## amorphous HfAl2O5, reaction Al-O + NH3 → Al-NH2 + H-O of one molecule with one Al-O bond, mean over 3 typical bonds
r2SCAN+rVV10 results
remark: barely checked against measurements; a learned potential made the glass; probably about 0.2 eV too low, to judge by coupled cluster on molecules; the search is unsure in glasses with a metal; at some sites the attacked bond doesn't fully break; at some sites a higher saddle may lie on the way
barrier height ΔE‡ relative to the infinitely separated molecule and glass: 2.68 eV

## the reaction cyclo[CCH(O)CHCHCHCH2]* → cyclo[CCH(O)CHCHCHCH]* + H* on Rh(211)
optB88-vdW//rev-vdW-DF2 results
remark: not checked against measurements
ΔrE for separately adsorbed species: -0.24 eV

## reaction Ir(C2H4)(Cp)* → Ir(C2H4)* + (Cp)* on Al/Ir-terminated IrAl(110)
rev-vdW-DF2 results
remark: this method puts whole depositions too far uphill
ΔrE for separately adsorbed species: 0.20 eV

## HfO₂ in its polar orthorhombic Pca2₁ form with Ce replacing 12.5% of the cations, the dopants placed on neighbouring sites, stress-free, Hf28Ce4O64 cell, uniform polarization reversal with oxygen crossing the cation planes, through Pbcm
HSE06 on r2SCAN+rVV10 geometries results
theoretical energy gap (at the transition state): 3.81 eV

## gaseous Co(NMe2)⁻, quartet, anion of: (dimethylamido)cobalt
ωB97X-D3(BJ) results
energy of zero-point vibrations: 2.167 eV

## SiI₃N(CH₃)₂ adsorbed on the Si-terminated (101̄1) surface of hexagonal MoSi₂
detailed balance with unit sticking on optB88-vdW//rev-vdW-DF2 results
remark: the same calculation in rev-vdW-DF2 missed its lab check on binding energies
log10 k_des (s⁻¹) at 200 °C: 8.4
log10 k_des (s⁻¹) at 300 °C: 10.1
log10 k_des (s⁻¹) at 400 °C: 11.3

## Si-terminated HfSi(210) slab with HfBr₃ adsorbed (bulk axes b < c < a)
detailed balance with unit sticking on r2SCAN+rVV10//rev-vdW-DF2 results
remark: the same calculation in rev-vdW-DF2 missed its lab check on binding energies
log10 k_des (s⁻¹) at 200 °C: -25.3
log10 k_des (s⁻¹) at 300 °C: -17.8
log10 k_des (s⁻¹) at 400 °C: -12.6

## ordered PbZr₀.₅Ti₀.₅O₃ in R3m, rhombohedral, vanadium at the Zr position
DD-RSH-CAM results
remark: this method missed its lab check on levels
zero-phonon transition energy for electron capture by the q = 0 defect: 2.30 eV
Franck–Condon relaxation energy on electron trapping by the 0 charge state: 1.60 eV
mean phonon energy ħω for electron capture at q = 0: 81 meV
classical ΔEb for nonradiative electron capture at charge 0: 0.07 eV

## reactant complex for gas-phase abstraction from Ga(CH₃)₃ by atomic hydrogen to give Ga(CH₂)(CH₃)₂ and H₂, doublet
ωB97M-V//ωB97X-D3(BJ) results
remark: not checked against measurements
enthalpy relative to the separated reactants at 298 K: -37.4 kJ/mol

## otherwise H-covered 4H-SiC(0001) with bilayer steps, reaction PH3(g) → PH2* + H* (dissociative adsorption; PH2 goes to the Si atom and H to the C atom) at an atom of a step's edge and a top atom bonded to it (bare C and bare Si), 2.62 nm² cell
rev-vdW-DF2//r2SCAN+rVV10 results
remark: r2SCAN+rVV10 missed its lab check on barriers
barrier height referenced to the adsorbed state: 0.63 eV
transition-state energy relative to the separated reactants: -0.33 eV
reverse barrier: 2.67 eV

## beta-Si₃N₄ in P6₃/m, hexagonal, nearest-neighbor C_{Si}–O_{N} pair, charge -2, spin 1/2, on the N site with 3 Si at a mean 1.74 Å, about C1 symmetry, nucleus: Si with 4 N at 1.71 to 1.74 Å, 2.51 Å from the atom with the most spin
r2SCAN on HSE06 geometries results
remark: the isotropic part lacks core polarization
Fermi-contact hyperfine coupling a for silicon-29: -66.4 MHz
b(²⁹Si) (A∥ = a + 2b): -3.87 MHz

## substrate-free ZrO₂ film with a thickness of 8 cation layers, cut parallel to the (110) plane of the polar Pca21 crystal, polar axis c, with 1 × (O replaced by 2 Cl) on each face per 37 Å² cell
one-shot HSE06 on r2SCAN+rVV10 orbitals and geometries results
remark: this method missed its lab check; the k-mesh can miss a band edge
average bulk-referenced IP of the two surfaces: 9.52 eV

## low-cristobalite SiO₂ (101) facet terminated by single silanols at 4.9/nm², surface O atom (bonded to Si, and to Zr of the adsorbate; 0.4 Å below the adsorbate-free surface's top heavy atom) beside the adsorbed product of the step O-Zr(C5H5)(NMe2)2* + H2O → O-Zr(C5H5)(NMe2)(OH)* + HNMe2 (earlier: ZrCp(NMe2)3 binds at O-H and loses NMe2 as HNMe2), coverage 0.61 per nm²
HSE06 ΔSCF on r2SCAN+rVV10 geometries results
remark: its lab check passed, but had no case like this; the product may have lower forms
O 1s XPS peak position on a binding-energy scale zeroed at the adsorbate-free surface's vacuum level and calibrated with one measured line: 536.45 eV
O 1s CLS relative to the substrate component: -1.50 eV

## H-covered InP(110) at a coverage of 4.1 H atoms/nm², starting from the clean surface, 1.47 nm² cell
r2SCAN+rVV10 results
remark: this method missed its lab check on level shifts
vacuum level offset between the modified and unmodified surfaces (modified minus unmodified), referenced to the bulk-like region of the slab: -0.14 eV

## CH₂C(C)C* dissociation to CHC(C)C* + H* at the (111) surface of nickel
optB88-vdW//rev-vdW-DF2 results
remark: the same calculation in rev-vdW-DF2 missed its lab check
transition-state energy relative to the adsorbed reactant: 1.09 eV

## the reaction MoCl2* → MoCl* + Cl* on Mo(110) precovered with 7.1 N per nm², 1.12 nm² cell
r2SCAN+rVV10//rev-vdW-DF2 results
remark: this method puts whole depositions too far uphill; the layer rearranges into a higher form than its reference, and a lower one may exist
ΔrE for separately adsorbed species: -0.23 eV

## bare monoclinic HfO2(-111), ordered monolayer of the alcohol C10H5F17O (R-OH → RO* + H*, R = 1H,1H,2H,2H-perfluorodecyl, H* on a surface anion)
optB88-vdW on rev-vdW-DF2 geometries results
remark: this kind of calculation missed its lab check; at one density or more, protons moved, so the layer isn't quite the equation's product
preferred areal density based on per-molecule energy (2.29 versus 3.44): 2.29 molecules/nm²

## gaseous GeCl2Br2, name: dibromodichlorogermane
binary-encounter-Bethe (BEB) theory on Hartree-Fock orbitals with an ωB97M-V threshold results
remark: not checked against measurements
electron-impact TICS at 12 eV: 0.125 Å²
electron-impact TICS at 15 eV: 1.94 Å²
electron-impact TICS at 20 eV: 6.08 Å²
electron-impact TICS at 30 eV: 11.4 Å²
electron-impact TICS at 50 eV: 15.3 Å²
electron-impact TICS at 70 eV: 15.9 Å²

## loss of F⁻ from (CF₃)₂CO on gas-phase electron attachment to leave neutral CF₃C(O)CF₂, parent molecule: hexafluoroacetone
CCSD(T)//ωB97X-D3(BJ) results
remark: not checked against measurements
thermochemical threshold at 0 K: 1.50 eV

## HfSiO4 in I41/amd, Sb on Si's site
DFT (r2SCAN) results
N_unpaired (q = +1): 0.0
N_unpaired (q = 0): 1
N_unpaired (q = -1): 0.0
on-site magnetic moment of Sb in the 0 charge state, integrated over the PAW sphere: 0.25 μB

## hexagonal GaN, vacancy-mediated S diffusion on the N sublattice, path: the lowest for long-range travel within one plane, charge +2
DFT (r2SCAN) results
remark: the pair may not be bound; a rival form or path lies close; a doubtful electronic state; not checked against measurements
migration barrier at a hydrostatic volumetric strain of -1.5%: 4.247 eV
migration barrier at a hydrostatic volumetric strain of +1.5%: 4.152 eV
Em at -2% biaxial (001) in-plane strain: 4.400 eV
Em at +2% biaxial (001) in-plane strain: 3.966 eV
activation energy for migration in the most favorable orientation, uniaxially stressed along [100] to -1% strain: 4.157 eV
activation energy for migration in the most favorable orientation, uniaxially stressed along [100] to +1% strain: 4.114 eV

## wurtzite GaN doped with 16.7% Lu on the cation sites, (0001) film at +1% biaxial strain, one quasi-random Ga40Lu8N48 cell, lowest unconstrained path found for polarization reversal in 48 formula units
HSE06 on r2SCAN+rVV10 geometries results
theoretical energy gap (at the transition state): 2.92 eV

## bare Ru(0001), RuO4 adsorbed on a full inhibitor layer of trichloro(propyl)silane (bound by Si(nPr)Cl3 → SiC3H7Cl* + 2 Cl*; 1.3 per nm²), 1.57 nm² cell, gas at 10 Pa
transition-state theory on r2SCAN+rVV10 results
remark: not checked against measurements; with estimated vibrations
log10(equilibrium coverage) of the molecularly adsorbed species at 250 °C, as a fraction of sites and with reactions neglected: 0.0

## perovskite SrTiO₃ with 1 substitutional Zn_Ti and 1 V_O in 4 formula units, lowest arrangement found, stress-free, space group Cm, pseudocubic axes a ≤ b ≤ c
DFT (LDA) results
remark: the same calculation in r2SCAN+rVV10 missed its lab check; the cell is polar, so this may be a frozen ferroelectric's response; omits the quantum motion that keeps real SrTiO3 non-polar
soft TO mode frequency for E ∥ a: 84 cm-1
soft-mode frequency (E ∥ b): 118 cm-1
frequency of the c-polarised soft phonon: 111 cm-1
fractional soft-mode contribution to ε_ion along a: 0.11
Δε_soft/ε_ion along b: 0.34
soft-mode share of the c-axis lattice permittivity: 0.27